{"formula": "Al₂B₃N₅", "sg": "Imm2", "xc": "r2SCAN", "length of lattice vector a [angstrom]": 2.759, "cell length b [angstrom]": 13.72, "cell length c [angstrom]": 4.001, "crystallographic density Dx [g/cm^3]": 3.429, "mean nearest-neighbour (NN) spacing [angstrom]": 1.638}